Computed values

| Compound | Symmetry | Method | Result |
|---|---|---|---|
| C9H10N4S2 | P-1 | r2SCAN+rVV10 | C44 9.5 GPa; C55 4.2 GPa; C66 6.4 GPa; C14 0.1 GPa; C15 2.2 GPa; C16 -0.6 GPa |
| MnSc2Se2S2 | Cm | DFT (r2SCAN) | C11 93.0 GPa; C12 27.7 GPa; C13 46.1 GPa; C22 126 GPa; C23 40.3 GPa; C33 108 GPa |
| Y3Mg3CuSi2 | P-62m | DFT (r2SCAN) | C11 136 GPa; C12 27.8 GPa; C13 54.2 GPa; C33 117 GPa; C44 75.2 GPa |
| V4AuC2S | P-6m2 | DFT (r2SCAN) | C11 329 GPa; C12 103 GPa; C13 164 GPa; C33 322 GPa; C44 88.3 GPa |
| Cu2As4S3Cl2 | P21/m | r2SCAN+rVV10 | C46 0.3 GPa |
| In2S5 | Cc | r2SCAN+rVV10 | C46 -1.3 GPa |
| Ta6CrRh | I4/mmm | DFT (r2SCAN) | C11 340 GPa; C12 179 GPa; C13 168 GPa; C33 308 GPa; C44 91.5 GPa; C66 82.7 GPa |
| Y2MgIrO6 | P21/c | DFT (r2SCAN) | C44 92.7 GPa; C55 54.1 GPa; C66 95.2 GPa; C15 -5.7 GPa; C25 -4.3 GPa; C35 19.6 GPa |